Within CHGNet 0.3.0 (machine-learned potential), AuCu (Pm-3m, cubic) is found to have an elastic constant C$_{11}$ of 136.6 GPa, an elastic constant C$_{12}$ of 138.9 GPa and an elastic constant C$_{44}$ of 33.12 GPa. W$_{4}$PtGaS$_{8}$ (F-43m, cubic) was studied in HSE, where its elastic constant C$_{11}$ equals 42.28 GPa, its elastic constant C$_{12}$ equals 190.1 GPa and its elastic constant C$_{44}$ equals 20.02 GPa. Within MACE-MPA-0 (machine-learned potential), Ti$_{3}$Ru$_{4}$Pt$_{2}$Al$_{3}$ (P-3m1, trigonal) is found to have an elastic constant C$_{11}$ of 326.4 GPa, an elastic constant C$_{12}$ of 191.1 GPa, an elastic constant C$_{13}$ of 153.4 GPa, an elastic constant C$_{33}$ of 388.4 GPa and an elastic constant C$_{44}$ of 26.93 GPa. HfZr2NbSe8 (I4/mmm) was studied in MACE-MPA-0 (machine-learned potential), where its elastic constant C$_{11}$ equals 110.8 GPa, its elastic constant C$_{12}$ equals 61.87 GPa, its elastic constant C$_{13}$ equals 62.74 GPa, its elastic constant C$_{33}$ equals 110.7 GPa and its elastic constant C$_{44}$ equals -1.31 GPa.